DFT results

Compound	Symmetry	System	Functional	Enthalpy of solution of Sb substituting for Ti [eV]	ΔH_sol(Sb on Ti site) at saturation [eV]	Volume change per Sb atom substituting for Ti [Å^3]
TiCr2	Fd-3m	dilute Sb solute	r²SCAN	0.47	2.25	1.7